Simulation summary

compound & space group & system & theory & remark & result \\
\hline
Tl5Br4I & I4/mmm & (110) surface, 10.0 Å film & PBEsol & - & electron affinity 3.11 eV \\
body-centered cubic niobium & - & - & PBEsol & - & density of states within about 0.4 eV of the Fermi level 1.370 states/eV per atom \\
hexagonal Ca$_{3}$PdIn$_{3}$Sn$_{2}$(10$\bar{1}$0) surface & #189 & film thickness 6.5 Å & r2SCAN+D3(BJ)-ATM & - & surface energy 0.97 J/m2 \\
monoclinic Ta$_{2}$Nb$_{4}$CN$_{5}$ & #12 & $\mathrm{C_{N}}$ (q = 0) (next to 5 Nb and 1 Ta), 36-site supercell, all Δμ = 0 relative to the elemental phases & PBEsol & - & formation energy 1.37 eV \\
monoclinic WMo$_{2}$S$_{5}$Te & #8 & - & vdW-DF-cx & doubtful: it includes the strain energy of another functional's geometry & formation energy -0.93 eV/atom \\
monoclinic barium bismuth oxyborate (BaBiBO$_{4}$) & #12 & - & PBEsol & - & formation energy -2.26 eV/atom \\
orthorhombic RuPd$_{5}$GeSi$_{2}$(110) surface & #38 & film thickness 3.5 Å & HSE06 & - & density of states within about 0.2 eV of the Fermi level 0.269 states/eV per atom \\
monoclinic Ta$_{5}$Pt(110) surface & #12 & film thickness 6.3 Å & HSE06 & - & density of states within about 0.2 eV of the Fermi level 0.609 states/eV per atom \\